Calculated properties

Compound; Symmetry; Case; Theory; Remark; Result
amorphous Ga-Zn mixed oxide with a molar Ga-to-Zn ratio of 1:1; -; "Zn atom (bonded to 4 O; 3.86 Å from the defect) at interstitial H (charge -1; as H on metal; nearest metals Zn at 1.7 Å, Zn at 1.8 Å, Zn at 2.3 Å, Zn at 2.4 Å and Zn at 2.7 Å)"; r2SCAN; "such values missed their lab check; a learned potential made the glass; usually not the lowest form at this charge; includes a lasting rearrangement of the glass"; "quadrupole coupling C_Q of ⁶⁷Zn -22.8 MHz; field-gradient asymmetry η 0.04"
rutile TiO2; P42/mnm; Pd on Ti's site, charge -2, spin 1, about D2h symmetry; HSE06; -; "net spin on all the O atoms 0.46 electrons; net spin on all the Pd atoms 1.35 electrons; net spin on all the Ti atoms 0.19 electrons"
β-gallium(III) oxide; No. 12; substitutional Be impurity at the Ga site adjacent to a substitutional Sn impurity at the Ga site, charge +1, spin 1/2, on the Ga site with 4 O at a mean 1.84 Å and the Ga site with 6 O at a mean 2.00 Å, about Cs symmetry, nucleus: Ga with 4 O at 1.83 to 1.88 Å, 4.39 Å from the atom with the most spin; DD-PBE0 on HSE06 geometries; the isotropic part lacks core polarization; "isotropic ⁶⁹Ga hyperfine coupling a -2.44 MHz; axial ⁶⁹Ga hyperfine coupling b (A∥ = a + 2b) 0.20 MHz"
alpha-gallium(III) nitride; -; substitutional In impurity at the Ga site adjacent to a substitutional Si impurity at the Ga site, charge +1, atom: In with 4 N at 2.10 to 2.15 Å, part of the defect; PBEsol ΔSCF on r²SCAN geometries; such values missed their lab check, which had only other elements; core-level In 3d binding-energy shift (relative to In on Ga's site at charge 0) 0.49 eV
wurtzite AlN; P63mc; Ni on Al's site, charge +1, spin 1, about C3v symmetry, nucleus: Al with 4 N at 1.88 to 1.90 Å, 3.14 Å from the atom with the most spin, mean of 6 alike; HSE06; "may be spin-contaminated; the isotropic part lacks core polarization"; "isotropic ²⁷Al hyperfine coupling a 2.14 MHz; axial ²⁷Al hyperfine coupling b (A∥ = a + 2b) 1.00 MHz"
otherwise H-covered 4H-SiC(000-1); -; reaction SiF4(g) → SiF3* + F* (dissociative adsorption) at two neighbouring top atoms (bare C and bare C), 0.98 nm² cell; r²SCAN+rVV10; not checked against measurements; "adsorption energy before reaction (negative if bound) -0.32 eV; reaction energy (from the separated reactants to the product) -1.82 eV"
PtAl2; Fm-3m; free-standing 0.42 nm thick (110) film, 2 atomic layers; r2SCAN; not checked against measurements; "excess energy over the bulk crystal (0 K) 0.797 eV/atom; excess energy per nominal surface area (0 K) 1.56 J/m²"
a free-standing (101) film of 8 cation layers cut from tetragonal (P42/nmc) HfO2; -; indexed on a 3.6 × 3.6 × 5.2 Å cell, with 4 H2O taken up on each face per 45 Å² cell; PBEsol on r²SCAN+rVV10 geometries; not checked against measurements; energy of the crystal that it was cut from relative to the bulk monoclinic (P21/c) phase 134.8 meV per cation
Si₀.₅Ge₀.₅(100) with every dimer's Si capped by OH and its Ge by H, the OH groups on alternate sides of the row; -; band of the O-H stretch of OH bonded to Si (3 modes per cell) at the reacting site before the step O-H* + HfCl4 → O-HfCl3* + HCl, cell area 1.2 nm²; PBEsol; one random arrangement of the alloy; mean length of the stretching bonds 0.973 Å
TiB2; P6/mmm; Ca migration by the vacancy mechanism, on Ti's site, paired with a vacancy of Ti; PBEsol on r²SCAN geometries; "not checked against measurements; may not be converged with the cell's size"; solute-vacancy binding energy (positive if they attract) -0.27 eV
ZnEt2 adsorbed on hydroxylated α-Al2O3(0001), with 5.1 terminal OH and 5.1 bridging OH per nm²; -; coverage 0.73 per nm², intact; rev-vdW-DF2//r²SCAN+rVV10; not checked against measurements; adsorption energy (negative if bound) -0.50 eV
bare Ta(110); -; "In atom (in CH3In; bonded to C, and to 3 Ta of the surface) of reacted InMe3 (split into CH3In (on Ta) and 2 × CH3 (on Ta)), coverage 0.81 per nm²"; PBEsol ΔSCF on r²SCAN+rVV10 geometries; "its lab check passed, but had no case like this; its calibration, in a metal, may not carry over; other products may be lower"; core-level In 3d5/2 binding energy (from the Fermi level, calibrated to one measured line) 443.79 eV